Computed values

dissociation of adsorbed O3 into adsorbed O2 and O on Ru(0001) with 1.9 preadsorbed Cp ligands per nm², surface cell area 1.59 nm²
functional: harmonic transition-state theory on r²SCAN+rVV10//rev-vdW-DF2
remark: the same calculation in rev-vdW-DF2 missed its lab check on clean surfaces' barriers; an adsorbed state may be short-lived; no saddle, as the path falls straight to the products; may be too fast, as any rise to the separated fragments isn't counted; a reactant or product has no intact minimum
log10(k_rev/s⁻¹) at 300 °C, per site at unit coverages: -14.2

Si3H8* → SiH3SiHSiH3* + H* on Si-terminated C54-TiSi2(111) with 10.3 Cl/nm² preadsorbed, surface cell area 1.36 nm²
functional: harmonic transition-state theory on r²SCAN+rVV10//rev-vdW-DF2
remark: the same calculation in rev-vdW-DF2 missed its lab check on clean surfaces' barriers; the surface itself rearranges; the layer rearranges into a lower form than its reference; an adsorbed state may be short-lived; the layer rearranges into a higher form than its reference, and a lower one may exist; the layer has a lower arrangement that the search missed; counts from the reactant's rearranged layer; the top may be too high, as its layer is in a higher form than the reactant's; may include a further rebuilding of the surface
log10(k_rev/s⁻¹) at 300 °C, per site at unit coverages: -3.9